Q: What does optB88-vdW//r²SCAN+rVV10 give for MoOCl4 adsorbed on (2×1)-O/Mo(110) with 1/2 ML of O at 3-fold sites (1.12 nm² cell) (remark: not checked against measurements; a lower, reacted state exists; a structure isn't fully relaxed; includes a rearrangement of the surface)?
A: The molecular adsorption energy (negative if bound) is -2.26 eV.

Task: estimate the optB88-vdW//r²SCAN+rVV10 result for trichloro(cyclopentadienyl)hafnium adsorbed on clean cobalt (0001) surface (0.84 nm² cell) (remark: not checked against measurements).
Answer: molecular adsorption energy (negative if bound) -1.71 eV

Task: estimate the RPBE//r²SCAN+rVV10 result for bis(ethylcyclopentadienyl)ruthenium adsorbed on NiSi(010) without adsorbates, in the Pnma convention that takes b as the shortest axis (1.13 nm² cell) (remark: not checked against measurements; crowded by its periodic images; the adsorbed molecule has a nearly broken bond; the slab has a lower form).
Answer: molecular adsorption energy (negative if bound) 0.49 eV

Task: estimate the HSE06-D3(BJ)//r²SCAN+rVV10 result for bis(ethylcyclopentadienyl)ruthenium adsorbed on a full inhibitor layer of aniline (bound by aniline → aniline*; 3.3 per nm²), less one molecule per cell, on a-HfO2 surface covered with fluorine at 6.7 atoms/nm² (1.19 nm² cell) (remark: not checked against measurements; one patch of a glass that a learned potential made; the slab has a lower form).
Answer: molecular adsorption energy (negative if bound) -1.23 eV

Q: What does rev-vdW-DF2//r²SCAN+rVV10 give for MoCl5 adsorbed on a full inhibitor layer of acetic acid (bound by AcOH + OH* → C2H3O2* + H2O; 4.1 per nm²) on amorphous MoO3 with 4.1 OH per nm² (a model of molybdenum's native oxide) (1.46 nm² cell) (remark: not checked against measurements; a structure isn't fully relaxed; one patch of a glass that a learned potential made; the reference layer relaxed to a lower form)?
A: The molecular adsorption energy (negative if bound) is -0.98 eV.

Task: estimate the r²SCAN+rVV10 result for dicarbonyl(cyclopentadienyl)(ethyl)ruthenium adsorbed on a full inhibitor layer of bis(dimethylamino)dimethylsilane (bound by SiMe2(NMe2)2 + H* → SiC4H12N* + C2H7N; 2.1 per nm²), less one molecule per cell, on amorphous SiO2 with 4.1 OH per nm² (1.45 nm² cell) (remark: not checked against measurements; one patch of a glass that a learned potential made; the reference layer relaxed to a lower form; the slab has a lower form).
Answer: molecular adsorption energy (negative if bound) -0.77 eV

Task: estimate the rev-vdW-DF2//r²SCAN+rVV10 result for H2O adsorbed on a full inhibitor layer of butylphosphonic acid (bound by BuPO3H2 + OH* → PC4H10O3* + H2O; 5.4 per nm²) on amorphous Al2O3 with 7.2 OH/nm² (1.11 nm² cell) (remark: r2SCAN+rVV10 missed its lab check on layers' densities and losses; one patch of a glass that a learned potential made; the reference surface relaxed to a lower form; the slab has a lower form).
Answer: molecular adsorption energy (negative if bound) -0.30 eV

Q: What does HSE06-D3(BJ)//r²SCAN+rVV10 give for MoO2Cl2 adsorbed on a full inhibitor layer of (dimethylamino)trimethylsilane (bound by SiMe3(NMe2) + H* → SiC3H9* + C2H7N; 2.8 per nm²) on hydroxylated wurtzite ZnO(0001) (5.6 bridging OH/nm²) (1.44 nm² cell) (remark: not checked against measurements; the polar slab has an unscreened field)?
A: The molecular adsorption energy (negative if bound) is -0.37 eV.